r²SCAN run on ordered NbMo0.5W0.5 (Ama2, no. 40) finished: mean nearest-neighbour (NN) distance of molybdenum for a coordination number of 14 = 2.994 Å